crystal; space group; system; theory; result
Ga4AlSb5; I-4m2; Te substituting for Sb (site 1 of 3), 1 in 15; PET-OMat-S (machine-learned potential); energy of substitution -0.12 eV
Hf3RuZn2; P4/mmm; -; r²SCAN+SOC; D(E) averaged from about 0.2 eV below to about 0.2 eV above E_F 0.282 states/eV per atom